Be1 Hg1 Mg2 Se4 [R3m, no. 160] was studied in GGA-PBEsol, where its calculated VBM–CBM gap equals 0.76 eV.